First-principles data

- orthorhombic ordered Si0.5Ge0.5 in Imm2, No. 44: DFT (PBEsol) cell volume per atom 21.3 Å3/atom